Simulation summary

When an O atom (bonded to 3 In and 1 Ga at 1.93 to 2.30 Å) in amorphous oxide with a metal composition of In:Ga:Zn = 3:1:1 (sample 5, generated by quenching, no defect introduced) is calculated with LAK on r2SCAN geometries (remark: such values missed their lab check; a learned potential made the glass), the ¹⁷O quadrupolar coupling constant C_Q is 1.65 MHz.
We ran HSE06 on r2SCAN geometries on an O atom (bonded to 3 In; 2.82 Å from the defect) at an O vacancy (charge 0; the missing O was bonded to 4 In; nearest metals In at 1.8 Å, In at 2.0 Å, In at 2.4 Å, In at 2.6 Å and In at 3.3 Å) in amorphous In-Ga mixed oxide with a molar In-to-Ga ratio of 3:1 (remark: such values missed their lab check; a learned potential made the glass; it may ionize in a larger cell) and found that its ¹⁷O quadrupolar coupling constant C_Q is 5.58 MHz.
We ran LAK on r2SCAN geometries on an O atom (bonded to 3 Ga; to 2 Ga without the defect; 2.74 Å from the defect) at an O vacancy holding one H (charge +1; as H on metal; the missing O was bonded to 3 Ga; nearest metals Ga at 1.7 Å, Ga at 1.9 Å, Ga at 2.4 Å, Ga at 3.6 Å and Ga at 3.8 Å) in amorphous oxide with a metal composition of In:Ga:Zn = 1:4:1 (remark: such values missed their lab check; a learned potential made the glass) and found that its ¹⁷O quadrupolar coupling constant C_Q is 4.92 MHz.
When an O atom (bonded to 4 Ga at 1.86 to 2.30 Å) in amorphous In-Ga oxide (In:Ga = 1:5) (defect-free, quenched sample 4) is calculated with r2SCAN with semicore states (remark: such values missed their lab check; a learned potential made the glass), the ¹⁷O quadrupolar coupling constant C_Q is -3.14 MHz.
We ran HSE06 on r2SCAN geometries on an O atom (neighbours Zn at 1.97 Å (which has 3 O), In at 2.15 Å (6 O), In at 2.15 Å (6 O), In at 2.31 Å (6 O); 2.7 Å from the defect) at interstitial H (charge -1; as H on metal; nearest metals Zn at 1.7 Å, In at 2.1 Å, In at 2.2 Å, In at 3.0 Å and In at 3.0 Å) in amorphous In-Zn mixed oxide with a molar In-to-Zn ratio of 2:1 (remark: such values missed their lab check; a learned potential made the glass; usually not the lowest form at this charge) and found that its ¹⁷O quadrupolar coupling constant C_Q is 3.00 MHz and its EFG asymmetry parameter η is 0.35.
When an O atom (bonded to 1 In, 2 Ga and 1 Zn; 2.65 Å from the defect) at interstitial H (charge -1; as H on metal; nearest metals Zn at 1.7 Å, Zn at 2.0 Å, In at 2.4 Å, In at 2.8 Å and Ga at 3.6 Å) in amorphous In-Ga-Zn oxide (In:Ga:Zn = 2:3:1) is calculated with HSE06 on r2SCAN geometries (remark: such values missed their lab check; a learned potential made the glass; usually not the lowest form at this charge; includes a lasting rearrangement of the glass), the ¹⁷O quadrupolar coupling constant C_Q is -3.07 MHz.
When an O atom (bonded to 1 Ga and 3 Zn; 3.09 Å from the defect) at an O vacancy holding two H (charge 0; as two H on metals; the missing O was bonded to 4 Zn; nearest metals Zn at 2.0 Å, Zn at 2.1 Å, Zn at 2.4 Å, Zn at 2.8 Å and Zn at 2.9 Å) in amorphous Ga-Zn mixed oxide with a molar Ga-to-Zn ratio of 1:5 is calculated with r2SCAN meta-GGA (remark: such values missed their lab check; a learned potential made the glass; includes a lasting rearrangement of the glass), the ¹⁷O quadrupolar coupling constant C_Q is 4.14 MHz and the EFG asymmetry parameter η is 0.67.
We ran LAK on r2SCAN geometries on an O atom (bonded to 2 In and 1 Ga at 1.83 to 2.16 Å) in amorphous oxide with a metal composition of In:Ga:Zn = 2:1:3 (sample 5, generated by quenching, no defect introduced) (remark: such values missed their lab check; a learned potential made the glass) and found that its ¹⁷O quadrupolar coupling constant C_Q is 3.52 MHz.
When an O atom (bonded to 4 In; 3.89 Å from the defect) at interstitial H (charge -1; as H on metal; nearest metals In at 1.9 Å, In at 2.0 Å, In at 2.8 Å, In at 3.3 Å and In at 3.6 Å) in In$_2$O$_3$ with an amorphous structure is calculated with r2SCAN meta-GGA (remark: such values missed their lab check; a learned potential made the glass; usually not the lowest form at this charge), the ¹⁷O quadrupolar coupling constant C_Q is 3.01 MHz and the EFG asymmetry parameter η is 0.60.
When an O atom (bonded to 2 In and 1 Ga; 3.72 Å from the defect) at interstitial H (charge -1; as a hydroxyl; nearest metals Ga at 2.2 Å, Zn at 2.4 Å, Zn at 2.5 Å, Ga at 2.5 Å and Zn at 2.6 Å) in amorphous In-Ga-Zn oxide (In:Ga:Zn = 1:2:1) is calculated with HSE06 on r2SCAN geometries (remark: such values missed their lab check; a learned potential made the glass; metals trap two of the electrons, and in HSE06 such forms are almost never as stable as charge +1; includes a lasting rearrangement of the glass), the ¹⁷O quadrupolar coupling constant C_Q is 5.33 MHz.
When an O atom (bonded to 1 In and 3 Zn; 3.27 Å from the defect) at an O vacancy (charge 0; the missing O was bonded to 1 In and 2 Zn; nearest metals Zn at 1.6 Å, Zn at 1.6 Å, In at 1.9 Å, Zn at 3.3 Å and Zn at 3.4 Å) in amorphous In-Zn oxide (In:Zn = 1:2) is calculated with r2SCAN meta-GGA (remark: such values missed their lab check; a learned potential made the glass), the ¹⁷O quadrupolar coupling constant C_Q is -2.20 MHz and the EFG asymmetry parameter η is 0.75.
When an O atom (bonded to 2 Ga and 1 Zn; 3.36 Å from the defect) at interstitial H (charge -1; as a hydroxyl; nearest metals Zn at 2.6 Å, In at 2.7 Å, Ga at 3.4 Å, Ga at 3.5 Å and Zn at 3.6 Å) in low-density amorphous structure of InGaZnO$_4$ at 5.24 grams per cubic centimetre is calculated with r2SCAN meta-GGA (remark: such values missed their lab check; a learned potential made the glass; metals trap two of the electrons, and in HSE06 such forms are almost never as stable as charge +1; includes a lasting rearrangement of the glass), the ¹⁷O quadrupolar coupling constant C_Q is 3.88 MHz and the EFG asymmetry parameter η is 0.53.
When an O atom (bonded to 1 In and 2 Ga; 3.30 Å from the defect) at an O vacancy (charge +2; the missing O was bonded to 1 In and 2 Ga; nearest metals Ga at 2.1 Å, Ga at 2.4 Å, Ga at 2.8 Å, In at 3.2 Å and Ga at 3.4 Å) in amorphous In-Ga mixed oxide with a molar In-to-Ga ratio of 1:2 is calculated with HSE06 on r2SCAN geometries (remark: such values missed their lab check; a learned potential made the glass; includes a lasting rearrangement of the glass; the sign means little, as η is near 1), the ¹⁷O quadrupolar coupling constant C_Q is 4.26 MHz.
When an O atom (bonded to 3 In and 1 Ga; 3.13 Å from the defect) at an O vacancy holding one H (charge +1; as H on metal; the missing O was bonded to 2 In and 1 Ga; nearest metals Ga at 1.7 Å, In at 2.2 Å, In at 2.3 Å, In at 3.6 Å and In at 3.7 Å) in amorphous In-Ga mixed oxide with a molar In-to-Ga ratio of 1:1 is calculated with LAK on r2SCAN geometries (remark: such values missed their lab check; a learned potential made the glass), the ¹⁷O quadrupolar coupling constant C_Q is 1.20 MHz.
When an O atom (bonded to 3 Ga; 2.77 Å from the defect) at interstitial H (charge -1; as a hydroxyl; nearest metals Ga at 2.5 Å, Ga at 2.5 Å, Ga at 2.5 Å, Zn at 2.6 Å and Ga at 3.2 Å) in amorphous Ga-Zn mixed oxide with a molar Ga-to-Zn ratio of 5:1 is calculated with r2SCAN meta-GGA (remark: such values missed their lab check; a learned potential made the glass; metals trap two of the electrons), the ¹⁷O quadrupolar coupling constant C_Q is 2.73 MHz and the EFG asymmetry parameter η is 0.26.
When an O atom (bonded to 1 In and 2 Zn; 2.51 Å from the defect) at interstitial H (charge -1; as H on metal; nearest metals Zn at 1.8 Å, In at 1.8 Å, Zn at 3.2 Å, Ga at 3.4 Å and Ga at 3.7 Å) in amorphous oxide with a metal composition of In:Ga:Zn = 4:1:1 is calculated with r2SCAN meta-GGA (remark: such values missed their lab check; a learned potential made the glass; usually not the lowest form at this charge; includes a lasting rearrangement of the glass), the ¹⁷O quadrupolar coupling constant C_Q is 4.88 MHz and the EFG asymmetry parameter η is 0.27.
When an O atom (of a hydroxyl; neighbours Ga at 1.88 Å (which has 4 O), Zn at 2.02 Å (4 O); H at 0.980 Å; 0.98 Å from the defect) at interstitial H (charge +1; as a hydroxyl; nearest metals Ga at 2.4 Å, Zn at 2.4 Å, Ga at 2.6 Å, Ga at 3.1 Å and Ga at 3.3 Å) in amorphous Ga-Zn mixed oxide with a molar Ga-to-Zn ratio of 2:1 is calculated with LAK on r2SCAN geometries (remark: such values missed their lab check; a learned potential made the glass), the ¹⁷O quadrupolar coupling constant C_Q is -5.99 MHz and the EFG asymmetry parameter η is 0.81.
When an O atom (bonded to 1 Ga and 3 Zn at 1.90 to 2.10 Å) in amorphous In-Ga-Zn oxide (In:Ga:Zn = 1:1:4) (defect-free, quenched sample 6) is calculated with r2SCAN with semicore states (remark: such values missed their lab check; a learned potential made the glass), the ¹⁷O quadrupolar coupling constant C_Q is -2.03 MHz.
We ran r2SCAN meta-GGA on an O atom (bonded to 1 Ga and 2 Zn; to 1 Ga and 3 Zn without the defect; 3.22 Å from the defect) at an O vacancy holding two H (charge +2; as one H on metal and a hydroxyl; the missing O was bonded to 1 In, 1 Ga and 1 Zn; nearest metals Ga at 1.7 Å, In at 2.3 Å, Zn at 2.4 Å, In at 3.3 Å and Zn at 3.4 Å) in amorphous oxide with a metal composition of In:Ga:Zn = 2:1:2 (remark: such values missed their lab check; a learned potential made the glass) and found that its ¹⁷O quadrupolar coupling constant C_Q is -4.30 MHz and its EFG asymmetry parameter η is 0.83.
We ran r2SCAN meta-GGA on an O atom (bonded to 4 Zn; 2.96 Å from the defect) at interstitial H (charge -1; as a hydroxyl; nearest metals Zn at 2.4 Å, Zn at 2.4 Å, Zn at 2.7 Å, Zn at 2.8 Å and Zn at 2.9 Å) in amorphous In-Zn oxide (In:Zn = 1:3) (remark: such values missed their lab check; a learned potential made the glass; it may ionize in a larger cell; metals trap two of the electrons, and in HSE06 such forms are almost never as stable as charge +1; includes a lasting rearrangement of the glass) and found that its ¹⁷O quadrupolar coupling constant C_Q is -2.16 MHz and its EFG asymmetry parameter η is 0.84.
We ran HSE06 on r2SCAN geometries on an O atom (bonded to 3 In and 1 Ga; 2.83 Å from the defect) at interstitial H (charge -1; as a hydroxyl; nearest metals In at 2.6 Å, In at 2.6 Å, Ga at 2.7 Å, In at 2.7 Å and Ga at 3.0 Å) in amorphous oxide with a metal composition of In:Ga:Zn = 3:2:1 (remark: such values missed their lab check; a learned potential made the glass; it may ionize in a larger cell; metals trap two of the electrons, and in HSE06 such forms are almost never as stable as charge +1) and found that its ¹⁷O quadrupolar coupling constant C_Q is 2.05 MHz.
We ran HSE06 on r2SCAN geometries on an O atom (bonded to 1 Ga and 2 Zn; 3.65 Å from the defect) at interstitial H (charge -1; as a hydroxyl; nearest metals Zn at 2.3 Å, Zn at 2.5 Å, Ga at 2.6 Å, Ga at 2.6 Å and Zn at 2.7 Å) in amorphous oxide with a metal composition of In:Ga:Zn = 1:3:6 (remark: such values missed their lab check; a learned potential made the glass; it may ionize in a larger cell; metals trap two of the electrons, and in HSE06 such forms are almost never as stable as charge +1) and found that its ¹⁷O quadrupolar coupling constant C_Q is 4.91 MHz.
When an O atom (bonded to 1 In and 3 Zn; 3.08 Å from the defect) at an O vacancy (charge 0; the missing O was bonded to 3 In and 1 Zn; nearest metals Zn at 1.6 Å, In at 2.1 Å, In at 2.3 Å, In at 2.8 Å and In at 2.9 Å) in amorphous oxide with a metal composition of In:Ga:Zn = 5:1:6 is calculated with LAK on r2SCAN geometries (remark: such values missed their lab check; a learned potential made the glass), the ¹⁷O quadrupolar coupling constant C_Q is -2.45 MHz.
When an O atom (bonded to 2 In and 2 Zn; 3.24 Å from the defect) at an O vacancy (charge 0; the missing O was bonded to 1 In and 2 Zn; nearest metals Zn at 1.6 Å, Zn at 1.6 Å, In at 2.1 Å, Zn at 2.8 Å and In at 3.0 Å) in amorphous In-Ga-Zn oxide (In:Ga:Zn = 1:1:2) is calculated with HSE06 on r2SCAN geometries (remark: such values missed their lab check; a learned potential made the glass), the ¹⁷O quadrupolar coupling constant C_Q is -2.34 MHz.
When an O atom (bonded to 1 In, 1 Ga and 2 Zn at 1.85 to 2.17 Å) (the lower in coupling of 2 such) in amorphous oxide with a metal composition of In:Ga:Zn = 5:1:3 (sample 5, generated by quenching, no defect introduced) is calculated with LAK on r2SCAN geometries (remark: such values missed their lab check; a learned potential made the glass), the ¹⁷O quadrupolar coupling constant C_Q is -2.60 MHz.
We ran LAK on r2SCAN geometries on an O atom (bonded to 2 Ga and 2 Zn; to 2 Ga and 1 Zn without the defect; 3.38 Å from the defect) at an O vacancy (charge +2; the missing O was bonded to 1 Ga and 2 Zn; nearest metals Zn at 1.9 Å, Ga at 2.4 Å, Zn at 2.4 Å, Ga at 2.7 Å and Zn at 2.8 Å) in amorphous Ga-Zn oxide (Ga:Zn = 1:1) (remark: such values missed their lab check; a learned potential made the glass) and found that its ¹⁷O quadrupolar coupling constant C_Q is -1.42 MHz.
We ran LAK on r2SCAN geometries on an O atom (bonded to 3 In and 1 Ga; 3.03 Å from the defect) at an O vacancy holding two H (charge 0; as two H on metals; the missing O was bonded to 2 In and 2 Ga; nearest metals Ga at 2.0 Å, Ga at 2.0 Å, In at 2.6 Å, In at 2.6 Å and Ga at 3.5 Å) in amorphous In-Ga mixed oxide with a molar In-to-Ga ratio of 2:1 (remark: such values missed their lab check; a learned potential made the glass) and found that its ¹⁷O quadrupolar coupling constant C_Q is 1.90 MHz.
When an O atom (bonded to 1 In and 2 Zn; 2.51 Å from the defect) at an O vacancy holding one H (charge -1; as H on metal; the missing O was bonded to 2 In, 1 Ga and 1 Zn; nearest metals Ga at 2.1 Å, In at 2.2 Å, Zn at 2.2 Å, In at 2.4 Å and Zn at 3.2 Å) in amorphous In-Ga-Zn oxide (In:Ga:Zn = 1:3:2) is calculated with r2SCAN meta-GGA (remark: such values missed their lab check; a learned potential made the glass; it may ionize in a larger cell; metals trap two of the electrons, and in HSE06 such forms are almost never as stable as charge +1), the ¹⁷O quadrupolar coupling constant C_Q is 4.17 MHz and the EFG asymmetry parameter η is 0.68.
We ran HSE06 on r2SCAN geometries on an O atom (bonded to 4 Zn; 3.55 Å from the defect) at interstitial H (charge +1; as a hydroxyl; nearest metals Zn at 2.3 Å, Zn at 2.4 Å, Zn at 2.5 Å, Zn at 2.6 Å and Zn at 3.1 Å) in amorphous In-Zn mixed oxide with a molar In-to-Zn ratio of 1:5 (remark: such values missed their lab check; a learned potential made the glass) and found that its ¹⁷O quadrupolar coupling constant C_Q is -1.18 MHz.
We ran r2SCAN meta-GGA on an O atom (bonded to 3 In and 1 Zn; 3.09 Å from the defect) at an O vacancy (charge +2; the missing O was bonded to 3 In; nearest metals In at 1.9 Å, In at 2.0 Å, In at 2.2 Å, In at 3.7 Å and In at 3.9 Å) in amorphous In-Zn oxide (In:Zn = 5:1) (remark: such values missed their lab check; a learned potential made the glass) and found that its ¹⁷O quadrupolar coupling constant C_Q is -1.58 MHz and its EFG asymmetry parameter η is 0.78.
We ran LAK on r2SCAN geometries on an O atom (bonded to 2 In and 1 Ga; 3.93 Å from the defect) at interstitial H (charge +1; as a hydroxyl; nearest metals Zn at 2.4 Å, Zn at 2.5 Å, Zn at 2.7 Å, Zn at 2.8 Å and Ga at 3.1 Å) in amorphous oxide with a metal composition of In:Ga:Zn = 3:1:2 (remark: such values missed their lab check; a learned potential made the glass) and found that its ¹⁷O quadrupolar coupling constant C_Q is 4.63 MHz.
We ran HSE06 on r2SCAN geometries on an O atom (bonded to 2 In and 2 Zn; 3.15 Å from the defect) at an O vacancy (charge +2; the missing O was bonded to 2 In and 2 Zn; nearest metals In at 2.4 Å, In at 2.7 Å, Zn at 2.7 Å, Zn at 2.7 Å and Zn at 2.7 Å) in amorphous In-Zn mixed oxide with a molar In-to-Zn ratio of 1:1 (remark: such values missed their lab check; a learned potential made the glass) and found that its ¹⁷O quadrupolar coupling constant C_Q is -2.55 MHz.